Computed values

KNa<sub>2</sub>P (space group Pmmn, #59) (biaxially strained by +1.5% in the (001) plane) was studied in HSE06, where its lattice constant a equals 4.997 Å, its lattice constant b equals 6.542 Å, its lattice constant c equals 6.949 Å, its density equals 1.697 g/cm³, its mean distance to the nearest neighbour equals 3.049 Å and its shortest distance from P to its first shell of neighbours equals 2.914 Å.

ordered Ge<sub>0.5</sub>Si<sub>0.5</sub>O<sub>2</sub> (space group Cmmm, #65) ([001]–[100] shear strain: +1.5%) was studied in PBEsol, where its lowest optical phonon at the zone centre (negative if imaginary) equals 181.2 cm⁻¹, its mean lattice thermal conductivity at 300 K equals 48.96 W/(m K) and its mean lattice thermal conductivity at 300 K with a single isotope of each element equals 51.33 W/(m K).

Within OFR2, RhSi<sub>2</sub> (space group Fm-3m, #225) is found to have a formation energy of -0.5 eV per atom.

Ca<sub>2</sub>In<sub>2</sub>O<sub>5</sub> (space group I-42m, #121) was studied in HSE06 (remark: doubtful: it includes the strain energy of another functional's geometry), where its formation energy equals -2.1 eV per atom.

calcium disulfide (space group Cmcm, #63) was studied in r2SCAN+D3(BJ), where its mean electron effective mass equals 0.38 electron masses.

ordered InP<sub>0.25</sub>As<sub>0.5</sub>Sb<sub>0.25</sub> (space group R3m, #160) was studied in PBEsol, where its formation energy equals -0.1 eV per atom.

MnFe<sub>3</sub> (space group P6<sub>3</sub>/mmc, #194) was studied in PBEsol (remark: doubtful), where its volume equals 10 Å³ per atom.

Within LDA, ordered KAl<sub>0.5</sub>Ga<sub>0.5</sub>Se<sub>2</sub> (space group I-4, #82) is found to have a calculated band gap of 2.1 eV.

Within HSE06, CsRbSF<sub>6</sub> (space group P3m1, #156) is found to have a calculated smallest direct gap of 5.938 eV.

CuLa<sub>2</sub>N<sub>2</sub> (space group I4/mmm, #139) was studied in r²SCAN, where its formation energy equals -1.2 eV per atom.

Within r²SCAN, RbCdYBr<sub>5</sub>Cl (space group P1, #1) (-1% strain applied along the [001] axis) is found to have a longest distance from Y to its first shell of neighbours of 2.814 Å and a mean transverse strain of 0.229 %.

MnV<sub>4</sub>W (space group F-43m, #216) was studied in r²SCAN, where its volume equals 14 Å³ per atom.